[PBE] AlScLa2O6 [P4/mmm], 6 GPa: volume strain εV = -3.219 %
[PBEsol] ordered Zr0.5Ti0.5Se2 [P-4m2], 2 GPa: volume strain εV = -2.197 %
[PBEsol] zeta′-GaAg2, 6 GPa: volume strain εV = -4.731 %
[r²SCAN] Hf3C2 [P63/mmc], at 3 GPa: volume strain εV = -1.918 %
[PBEsol] ordered Ca0.5Sr0.5SnO3 [P4/mmm], 3 GPa: volume strain εV = -1.778 %
[LDA] Lu2MgO4 [I4/mmm], 1.5 GPa: volume strain εV = -0.795 %
[PBEsol] ZrSiC2 [R3m], 7.5 GPa: volume strain εV = -4.091 %
[PBEsol] MoLiSO [R3m], 5 GPa: volume strain εV = -4.505 %